With PET-OMat-S (machine-learned potential), we obtain for NiCoGeSi (Pmc2₁) (under uniaxial strain of +0.75% in the [010] direction) a cell volume per atom of 12.7 Å^3/atom. Calculations on HCdOCl (P6₃mc) (+2.4% [11-20] uniaxial strain, lateral dimensions fixed) with PET-OMat-S (machine-learned potential) yield an E_strain of 2.158 meV per atom and a uniaxial normal stress (compression negative) of 1.738 GPa. With DFT-PBEsol, we obtain for Pt₇HfSi₈ (Pm) an electronic density of states near the Fermi level (within about 0.4 eV) of 0.345 states/eV per atom. With DFT-PBE, we obtain for ordered Ge₀.₆Si₀.₄ (R3m) ((0001)-plane biaxial strain: -1.6%) a lattice strain Δd/d_0 of the (0001) planes of 0.584 %.